Within PET-OMAD-S (machine-learned potential), Hg4Zn2S3Se3 in P3m1 (-2.25% equibiaxial strain in (0001)) is found to have a lowest optical phonon frequency at Γ (imaginary shown as negative) of 15.63 1/cm.